According to r2SCAN on HSE06 geometries, Si on Hf's site in monoclinic HfO2 in P21/c (charge +1, spin 1/2, about C1 symmetry, nucleus: Hf with 7 O at 2.05 to 2.23 Å, 2.19 Å from the atom with the most spin) has a site spin magnetisation (Voronoi-cell integration) of -0.005 electrons.
According to binary-encounter-Bethe (BEB) theory on Hartree-Fock orbitals with an ωB97M-V threshold, gaseous MgI(OH) (name: hydroxoiodomagnesium) (remark: not checked against measurements) has an electron-impact total ionization cross section (TICS) at 70 eV of 9.72 Å², an electron-impact total ionization cross section (TICS) at 100 eV of 9.01 Å², an electron-impact total ionization cross section (TICS) at 200 eV of 6.73 Å², an electron-impact total ionization cross section (TICS) at 500 eV of 3.79 Å² and an electron-impact total ionization cross section (TICS) at 1000 eV of 2.26 Å².
According to harmonic transition-state theory on optB88-vdW//rev-vdW-DF2, the reaction CCHCHCO* → CHCHC* + CO* on Rh(111) (remark: the same calculation in rev-vdW-DF2 missed its lab check on barriers) has a lg(k_fwd/s⁻¹) at 200 °C of 4.9, a lg(k_fwd/s⁻¹) at 300 °C of 6.5, a lg(k_fwd/s⁻¹) at 400 °C of 7.6 and a log10 of the backward rate constant in site⁻¹ s⁻¹ at 300 °C and unit coverages of 1.5.
According to rev-vdW-DF2//r2SCAN+rVV10, the reaction SiH4(g) → SiH3* + H* (dissociative adsorption; SiH3 goes to the P atom and H to the Si atom) at the two atoms of one dimer (bare Si and bare P) on 2×1-reconstructed clean Si(001) (cell cross-section 2.36 nm² parallel to the surface) (remark: r2SCAN+rVV10 missed its lab check on barriers) has a surface reaction barrier from the adsorbed reactant, E_act of 0.28 eV, a transition-state energy relative to the separated reactants of 0.15 eV, an activation energy of the reverse reaction of 1.63 eV and an overall kinetic barrier (largest cumulative energy climb between any state and a later one) of 0.28 eV.